Calculated properties

Within r²SCAN+rVV10, a (100) slab of monoclinic Ba₂P₇Br (P2₁/m) (outermost layer Ba, subsurface Br) is found to have a mean in-plane tensile surface stress of -0.1 N/m.

A (0001) slab of rhombohedral Ca₂Pd₃Al (R-3m) (outermost layer a half layer of Al, subsurface Ca) was studied in r²SCAN, where its γ_surf equals 1.19 J/m2.

Within HSE, a (310) slab of orthorhombic Sr₂LaCu₂GaO₇ (Ima2) (outermost layer Ga, subsurface O, from the bulk band edges) is found to have an IP of 5.08 eV.

Within HSE, a missing Ge atom (v_Ge) in rutile GeO₂ (P4₂/mnm) (remark: v_Ge(-4) may not be converged; v_Ge can rearrange into a lower defect; shallow levels aren't counted) is found to have a lower limit of the stable charge-state range of -4 e.

Within r²SCAN with HSE06 band edges, Nb replacing Hf (Nb_Hf) in orthorhombic Er₂HfS₅ (Pnma) is found to have an emission linewidth at 300 K for hole capture by the 0 charge state of 0.28 eV.

A (100) slab of cubic Ba₂ZrTiO₆ (Fm-3m) (outermost layer Ba₂O₂, subsurface ZrTiO₄, from the bulk band edges) was studied in HSE, where its IP equals 4.17 eV.

A (10-11) slab of rhombohedral Hf₂VFe₃ (R-3m) (outermost layer a half layer of Fe, subsurface Hf) was studied in r²SCAN, where its mean in-plane tensile surface stress equals 2.3 N/m.

Within r²SCAN+rVV10, orthorhombic SrCa₃Pt (Pmn2₁) is found to have a Ca–Pt nearest-neighbor distance of 2.77 Å and a Sr–Pt nearest-neighbor distance of 2.95 Å.

Within HSE, the (100) surface of RuPSe (P21/c) (ending in Se over Ru, from the bulk band edges) is found to have an IP of 5.53 eV.

A Cl interstitial (Clᵢ) in diamond cubic Si was studied in DD-RSH-CAM, where its (+/0) charge transition level above the VBM equals 1.06 eV and its (+/0) charge transition level below the CBM equals 0.03 eV.

Within r²SCAN, a (112) slab of tetragonal AgAuF₄ (I4/mcm) (outermost layer F, subsurface 2 F, from the bulk band edges) is found to have a conduction band minimum below the vacuum level of 6.23 eV.

Hf on Al's site next to Hf on Al's site in wurtzite AlN (P63mc) was studied in HSE (remark: another spin is within 0.1 eV), where its M_tot (q = 0) equals 2 μ_B.

Within r²SCAN, a (110) slab of thiospinel CuCo₂S₄ (outermost layer S, subsurface Co and, on the other side, outermost layer CuCoS₂, subsurface S) is found to have a mean specific surface energy of 1.03 J/m2 and a mean tensile surface stress τ (in-plane average) of 0.6 N/m.

Within r²SCAN, a neutral missing Ni atom (v_Ni) in monoclinic Ni₃PdSi₄ (P2₁/m) (2e site (0.51, 0.25, 0.9), under Ni-rich conditions) is found to have a formation energy E_f of 1.86 eV.

Within r²SCAN with HSE06 band edges, a missing Si atom (v_Si) in monoclinic Zn₂Si₂AsP₃ (C2) (remark: further charges may be stable) is found to have a luminescence band width at 300 K for capture of an electron by the defect with charge +1 of 0.38 eV.

Within r²SCAN, a neutral missing Sn atom (v_Sn) in tetragonal BaAuSn₃ (I4mm) (Wyck. 4b, frac. coords. 0 0.5 0.25, Sn-rich environment) is found to have a formation energy E_f of 0.75 eV.

Sb on Sn's site next to a vacancy of Sn in rutile SnO2 (P42/mnm) was studied in HSE (remark: Sb_Sn–v_Sn can rearrange into a lower defect), where its (2-/3-) charge transition level above the VBM equals 2.23 eV and its (2-/3-) charge transition level below the CBM equals 0.61 eV.

Interstitial S (Sᵢ) in beta-BaCu₄S₃ (under the most favorable growth conditions for the defect) was studied in r²SCAN with HSE06 band edges (remark: further charges may be stable; The perfect crystal gains by a distortion that a defect or a carrier set off in another calculation, so it is probably unstable at 0 K, and these numbers are for the undistorted form), where its formation energy ΔEf with the Fermi level at the center of the bandgap equals 1.60 eV.

Within DD-RSH-CAM, interstitial H in GeSb2Te4 (R3m) is found to have a (+/0) charge transition level above the VBM of 0.34 eV and a (+/0) charge transition level below the CBM of 0.00 eV.

Ag replacing Hg (Ag_Hg) in cinnabar-type HgSe was studied in HSE (remark: further charges may be stable), where its (+/-) charge transition level above the VBM equals 0.39 eV and its (+/-) charge transition level below the CBM equals 1.03 eV.

A (100) slab of monoclinic Sc₂Nb (C2/m) (outermost layer Sc, subsurface ScNb) was studied in r²SCAN, where its electron work function equals 3.78 eV.

Within r²SCAN, a (100) slab of monoclinic Sc₂GeO₅ (C2/c) (outermost layer O, subsurface ScO, GeO, ScO, O, O, ScO, GeO, ScO, O, O and ScO, from the bulk band edges) is found to have an IP of 6.90 eV.

N replacing Se (N_Se) in hexagonal La₃AgSiSe₇ (P6₃) (direct coordinates 0.11 0.59 0.72, Wyckoff symbol 6c) was studied in r²SCAN with HSE06 band edges (remark: further charges may be stable), where its (+/-) charge transition level above the VBM equals 0.34 eV and its (+/-) charge transition level below the CBM equals 2.02 eV.

Within r²SCAN with HSE06 band edges, N replacing O (N_O) in monoclinic Sr₂Ge₃O₈ (C2/m) (on the 4i (0.09, 0, 0.4) site) is found to have a (+/0) charge transition level above the VBM of 0.58 eV, a (+/0) charge transition level below the CBM of 4.08 eV, a (0/-) charge transition level above the VBM of 2.06 eV and a (0/-) charge transition level below the CBM of 2.61 eV.